| crystal | space group | case | method | result |
|---|---|---|---|---|
| Ni3RhSe8 | #164 | two-dimensional (2D) nanosheet, 1 layer | r²SCAN+D3(BJ) | density of states within about 0.2 eV of the Fermi energy 0.360 states/eV per atom |
| (100)-oriented Ru2ScKO6 surface | #44 | 5.6 Å film | r2SCAN meta-GGA | electron affinity (EA) 3.6 eV |